PtCu₃ (Pm3̄m) by LAK (remark: not checked against measurements) → Sharvin conductance per unit area through the (001) plane 0.804 ×10¹⁵ S/m², Sharvin conductance per unit area through the (110) plane 0.875 ×10¹⁵ S/m², Sharvin conductance per unit area through the (111) plane 0.881 ×10¹⁵ S/m², average Sharvin conductance per unit area over all plane orientations 0.853 ×10¹⁵ S/m²
β-Si₃N₄(0001) with 6.0 NH₂/nm² and 6.0 NH/nm², band of the wag of CH2 bonded to C and Si (mixed with the rock of CH3 bonded to C; one mode per cell) at the reacting site after the step N-H* + Si(nPr)Cl3 → N-Si(nPr)Cl2* + HCl, cell area 1.5 nm² by rev-vdW-DF2 (remark: such values missed their lab check in r2SCAN+rVV10; the product may have lower forms) → ν̃_harm 1180 cm⁻¹
Al(N(CH3)2)3I adsorbed on Al-terminated θ-CuAl2(001) by r2SCAN+rVV10//rev-vdW-DF2 (remark: the same calculation in rev-vdW-DF2 missed its lab check) → E_form (ref. Al(s), CH₄(g), NH₃(g), HI(g), H₂(g)) 0.89 eV
the gas-phase dissociative ionization e⁻ + PCl2(SMe) → PCl2⁺ + SMe + 2 e⁻ by ωB97M-V//ωB97X-D3(BJ) (remark: not checked against measurements) → 0 K thermochemical threshold energy 11.17 eV
pristine Cu(111), surface Cu atom (bonded to 9 Cu, and to Si of the adsorbate; level with the adsorbate-free surface's top heavy atom) beside reacted SiMeCl3 (split into CH3Cl2Si (on Cu) and Cl (on Cu)), coverage 1.14 × 10¹⁴ cm⁻² by PBEsol ΔSCF on r2SCAN+rVV10 geometries (remark: its lab check passed, but had no case like this; other products may be lower) → E_B(Cu 2p3/2) (E_F = 0, calibrated to one experimental line) 933.24 eV, E_B(Cu 2p3/2) − E_B(substrate Cu 2p3/2) 0.42 eV
Ge-doped 3C-SiC (F-43m) with 3.7% of the Si sites substituted (1.8×10²¹ cm⁻³), neutral dopants on a regular lattice, r2SCAN cell of the dopant-free crystal, SOC off by HSE06 on r2SCAN geometries (remark: not checked against measurements) → number of mobile carriers per dopant in the bands of the host 0.00, calculated forbidden energy gap of the dopant-free host 2.224 eV, calculated bandgap from the top of the filled bands to the bottom of the empty bands in the doped cell, on the sampled k-mesh 2.230 eV
benzene adsorbed on bare β-Mo2N(001), intact molecule, surface coverage 0.69 nm^-2 by vdW-DF2 (remark: the surface is metastable, as it has a lower form) → shortest bond from adsorbate C to surface Mo 2.34 Å
wurtzite beryllia (P6₃mc), Cl substitutional on O by r2SCAN → number of unpaired spins in charge state +1 0.0, number of unpaired spins in charge state 0 1, number of unpaired spins in charge state -1 0.0, local magnetic moment on the Cl atom in charge state 0, within its PAW sphere 0.00 μ_B
gaseous InH2(OH), name: dihydrido(hydroxo)indium by CCSD(T)//ωB97X-D3(BJ) (remark: not checked against measurements) → vertical IE 10.82 eV, first adiabatic ionization energy 9.86 eV, EA_adiab 0.58 eV, vertical electron detachment energy of the anion 1.36 eV
Ge-doped layered hexagonal AlN with charge-compensating cation vacancies (Ge on 18.8%, vacancies on 6.25% of cation sites), layers held flat, zero external stress, random alloy modelled by one Al₃₆Ge₉N₄₈ SQS by PBEsol (remark: not checked against measurements) → total energy relative to the wurtzite structure 190.3 meV per formula unit
monoclinic (P21/c) Hf0.5Zr0.5O2 with La on 6.25% of the cation sites, Sc on 6.25% of the cation sites and compensating vacancies on 3.12% of the O sites, stress-free, one quasi-random Hf14Zr14La2Sc2O62 cell by HSE06 (remark: not checked against measurements) → calculated bandgap energy (counting any defect levels) 5.50 eV
non-crystalline In-Ga oxide of metal composition In:Ga = 3:1, O atom (bonded to 4 In; 3.77 Å from the defect) at interstitial H (charge +1; as a hydroxyl; nearest metals In at 2.4 Å, Ga at 2.7 Å, In at 2.7 Å, In at 2.8 Å and In at 2.9 Å) by HSE06 on r2SCAN geometries (remark: such values missed their lab check; a learned potential made the glass) → NQCC C_Q for ¹⁷O 1.65 MHz